First-principles data

Calculations on CHOH adsorbed on Ru/Si-terminated CsCl-type RuSi(110) with rev-vdW-DF2 yield a nearest surface Ru distance from adsorbate C of 1.96 angstrom, an adsorbate C–H bond length of 1.10 angstrom, an adsorbate C–O bond length of 1.32 angstrom and an adsorbate O–H bond length of 0.99 angstrom.
Calculations on the gas-phase electron-impact dissociative ionization WO$_2$I + e⁻ → I⁺ + WO$_2$ + 2e⁻ with r2SCAN-D4//ωB97X-D3(BJ) (remark: not checked against measurements; includes a large, rough spin-orbit shift) yield a thermochemical threshold at 0 K of 13.95 eV.
Calculations on the reaction Nb(CH3O)5(g) + 4 SiH3Cl(g) → NbSi2(s) + 2 SiCl2(g) + 5 CO(g) + 27/2 H2(g) with CCSD(T) with measured sublimation enthalpies and rev-vdW-DF2's formation energy of the solid yield a ΔH_298K for the reaction of 8.30 eV.
Calculations on a free-standing (111) film of 5 cation layers cut from monoclinic (P21/c) ZrO2 (with 4 × (O replaced by NH) on each face per 49 Å² cell) with one-shot HSE06 on r2SCAN+rVV10 orbitals and geometries (remark: not checked against measurements; sensitive to the arrangement of H; the k-mesh can miss a band edge) yield a mean IE of the two faces of 5.88 eV, an E$_{vac}$ − E$_{CBM}$ averaged over both faces of 0.98 eV and a calculated VBM–CBM gap (counting any surface states) of 4.90 eV.
Calculations on a pair of neutral Pd atoms in vacuum (lowest-lying state found, rV(r)/(Z_1Z_2) in atomic units) with scalar-relativistic r2SCAN (remark: not checked against measurements) yield a screening function Φ(R = 0.35 Å) of 0.0961, a screening function Φ(R = 0.4 Å) of 0.0753, a screening function Φ(R = 0.45 Å) of 0.0605, a screening function Φ(R = 0.5 Å) of 0.0497, a screening function Φ(R = 0.6 Å) of 0.0340 and a screening function Φ(R = 0.7 Å) of 0.0228.
With DFT-PBEsol, we obtain for pseudomorphic copper on the bare (100) face of cubic-phase TaN (remark: the same calculation in r2SCAN+rVV10 missed its lab check on wetting; a form with a torn or sheared substrate is lower; includes a change of the substrate itself; a soft, vacancy-free slab, unlike the real crystal; the slab's layers can slide, which moves energies by 0.2 eV) a formation energy per atom of monolayer 3 relative to the unstrained bulk metal of 0.25 eV.
With LAK, we obtain for interstitial O in a stack of monoclinic ZrO$_2$(010) sandwiched between TiN(001) electrodes (2.0 Å from the outermost electrode layer at interface 1, areal density 9.2×10¹³ cm⁻²) (remark: one site in one model; the defect moves or rebonds away from this site; not checked against measurements) an E$_f$(E$_F$,electrode) relative to molecular O$_2$ of -5.57 eV.
With DD-PBE0 on HSE06 geometries, we obtain for the N–vacancy complex (N$_\text{C}$–V$_\text{Si}$) in 3C-silicon carbide (3C polytype, charge 0, spin 3/2, about C3v symmetry, nucleus: Si with 4 C at 1.84 to 1.90 Å, 1.84 Å from the atom with the most spin, mean of 6 alike) (remark: a state with opposed spins is lower; not HSE06's ground state; the isotropic part lacks core polarization) an isotropic hyperfine interaction with the ²⁹Si nucleus of 10.0 MHz and a b(²⁹Si) (A∥ = a + 2b) of 0.16 MHz.
With PBEsol on r2SCAN+rVV10 geometries, we obtain for anatase-type TiO$_2$ containing 1 oxygen vacancy and 1 Ti-site Sr for every 8 formula units (lowest-energy config. found, stress σ = 0, s.g. P1, ideal anatase axes a ≤ b) (remark: not checked against measurements; the anatase cell is probably only metastable; the anatase cell is partly reconstructed) a ⟨Z*$_{aa}$⟩ of Ti of 5.70 e, a mean Ti BEC along b of 4.91 e, an average c-axis Born charge of titanium of 5.43 e, a ⟨Z*$_{aa}$⟩ of Sr of 2.45 e, a mean Sr BEC along b of 2.61 e and an average c-axis Born charge of strontium of 2.93 e.
With HSE06 on r2SCAN geometries, we obtain for a Ga atom (bonded to 5 O; 2.99 Å from the defect) at interstitial H (charge -1; as H on metal; nearest metals Ga at 1.6 Å, In at 2.2 Å, Ga at 3.0 Å, Zn at 3.0 Å and Ga at 3.3 Å) in amorphous In-Ga-Zn-O (In:Ga:Zn = 2:3:1) (remark: such values missed their lab check; a learned potential made the glass; usually not the lowest form at this charge; includes a lasting rearrangement of the glass) a ⁷¹Ga C_Q of 11.9 MHz.
With PBEsol on HSE06 geometries, we obtain for the Al–vacancy complex (Al$_\text{Si}$–V$_\text{N}$) in sinoite (disilicon dinitride oxide) (charge +1, spin 1/2, about C1 symmetry, nucleus: N with 3 Si at 1.69 to 1.75 Å, 3.23 Å from the atom with the most spin) (remark: this charge is never the stable one; not fully relaxed) an isotropic part of the nitrogen-14 hyperfine tensor of 8.10 MHz, a dipolar hyperfine coupling T of ¹⁴N (A∥ = A$_{iso}$ + 2T) of 4.79 MHz, a ¹⁴N quadrupole coupling constant e²qQ/h of -1.63 MHz and a N↑ − N↓ in the atom's Voronoi cell of 0.091 electrons.
Calculations on the gas-phase reaction YPhCl2 → YCl2 + Ph with a collision-limit estimate on ωB97M(2)//PBE0-D3(BJ) (remark: not checked against measurements) yield a log10 of the upper-bound first-order rate constant (s⁻¹) in the high-pressure limit at 200 °C of -18.3, a log10 of the upper-bound first-order rate constant (s⁻¹) in the high-pressure limit at 300 °C of -11.9 and a log10 of the upper-bound first-order rate constant (s⁻¹) in the high-pressure limit at 400 °C of -7.3.